Simulation summary

PBEsol run on tetragonal Au₃AgCu₂ (P4/mmm), (110) slab, 8.0 Å thick layer finished: vacuum work function = 4.95 eV
HSE06 run on trigonal Rb₂MgFeH₆ (P3̄m1), (112̄0) slab, 9.0 Å thick layer finished: geometric slab thickness excluding atomic radii = 8.155 Å, shortest interatomic distance = 1.631 Å
PET-OMAD-S (machine-learned potential) run on monoclinic Ag₂GeS₃ (Cc) finished: GH = 16.42 GPa, Young's modulus (Voigt–Reuss–Hill average) = 45.16 GPa, maximum zone-centre vibrational frequency of the computational cell = 399.7 1/cm, Poisson's ratio (Hill) = 0.375, vL (polycrystal) = 4.078 km s⁻¹, vt (polycrystal) = 1.821 km s⁻¹
TM run on rhombohedral V₂CGe (R3m), Va_V⁰ center (site 1 of 2), calculated in a cell of 28 atoms finished: average DOS within approximately ±0.4 eV of the Fermi level = 0.579 states/eV per atom
HSE06 run on BaZnOS (P3m1), Cl substituting for O, 1 in 9 (remark: doubtful: it includes the strain energy of another functional's geometry) finished: substitution energy = 2.98 eV
MEAM (force field) run on orthorhombic Co₄Ni (Immm), (001) slab, 6.1 Å thick layer finished: surface energy = 1.92 J/m2
HSE06 run on monoclinic K₂CaSnO₄ (P2/m), Ca_Sn⁰ center, 32-atom supercell, elemental reference states (remark: doubtful: it includes the strain energy of another functional's geometry) finished: defect formation energy = 1.90 eV
PBEsol run on rhombohedral KCrS₂ (R3m), Oᵢ⁰ center, calculated in a cell of 28 atoms finished: total spin moment per cell = 21 μB, maximum spin magnetic moment on a single atom = 2.831 μB
r2SCAN run on orthorhombic AlBNP (Pmc2₁) finished: a-axis length = 3.227 Å, lattice parameter b = 5.722 Å, c = 5.014 Å
TM run on rhombohedral Mg₂ScNbO₆ (R3), Hf_Nb center, 1/4 substitution (remark: doubtful: it includes the strain energy of another functional's geometry) finished: substitution energy = 0.45 eV
r2SCAN run on hexagonal Hg (P6₃/mmc), Cd_Hg center (site 1 of 2), 2.78% Cd substitution (remark: doubtful: the cells may differ in a second way, such as a distortion that only some of them made, so their differences needn't come from the stated change) finished: a-axis length = 3.349 Å, c = 11.34 Å, average bond length at the dopant site (12 nearest neighbors) = 3.340 Å, ΔV_atom/V_atom = -0.686 %
HISS run on SnGe3 (I-42d), neutral Ge vacancy (next to 2 Ge and 2 Sn), 32-atom cell finished: average DOS within approximately ±0.4 eV of the Fermi level = 0.141 states/eV per atom
HSE06 run on monoclinic Sn₂Ge₃ (Cm), Oᵢ⁰ center, calculated in a cell of 30 atoms finished: average DOS within approximately ±0.4 eV of the Fermi level = 0.037 states/eV per atom
optB88-vdW run on orthorhombic IrPdSi₂ (Pmc2₁) finished: calculated energy band gap = 0.00 eV
PBEsol run on Mn4FePtNi4 (P4mm) finished: a-axis length = 2.893 Å, c = 14.40 Å, theoretical density = 9.720 g/cc, average nearest-neighbour interatomic distance = 2.476 Å, shortest interatomic distance = 2.393 Å
r2SCAN run on trigonal La₂AgIn₃ (P3m1), (112̄0) slab, 9.8 Å thick layer finished: average DOS within approximately ±0.2 eV of the Fermi level = 0.723 states/eV per atom